DFT results

trigonal Ge$_2$TeO$_6$ (P31m, no. 157)
functional: r2SCAN+D4
magnetic moment per atom: 0.00 μB/atom

La12BiCuMg5Pt5O36 (P-1)
functional: DFT-r2SCAN
magnetic moment per atom: 0.00 μB/atom

hexagonal tantalum disulfide (TaS$_2$) (P-6c2, no. 188)
functional: optB88-vdW
interlayer sliding barrier: 0.18 meV/Å²
barrier height for layer gliding (at the higher-barrier gap where there are two): 0.18 meV/Å²

orthorhombic GaGe$_2$Si$_{15}$Te$_2$ (Cmc2$_1$, no. 36), scheme: MBD-FI, parts: layers
functional: HSE06 without dispersion (on r2SCAN+D4's structures)
HSE06 exfoliation energy without dispersion correction: 0.2 meV/Å²